Computed values

Co8RhIrRu4 in Pm, #6 was studied in PBEsol, where its average volume per atom equals 11.9 Å^3/atom.

B(C) (site 1 of 2) in V2Ti5C3 in R-3m, #166 (1/12 substitution) was studied in PBEsol (remark: doubtful: the cells may differ in a second way, such as a distortion that only some of them made, so their differences needn't come from the stated change), where its density of electronic states g(E) within roughly 0.4 eV on either side of the Fermi level equals 0.833 states/eV per atom.

Within HISS+SOC, GaBaGeH (11-20) in P3m1, #156 (4.3 Å thick) is found to have a calculated E_g of 1.10 eV.

Sn(In) (site 4 of 5) in Ga2In5PSb6 in R3m, #160 (6.67% Sn-doped) was studied in HSE06, where its calculated E_LUMO − E_HOMO equals 0.000 eV.